Computed values

## YScAl2O6 (P21/c)
DFT (PBEsol) results
mass per unit volume: 4.174 g/cm³
average nearest-neighbor distance ⟨dNN⟩: 1.843 Å
unit-cell parameter a: 5.166 Å
lattice parameter b: 5.194 Å
c-axis lattice parameter: 9.742 Å
angle β between the conventional lattice vectors a and c: 120.2 degrees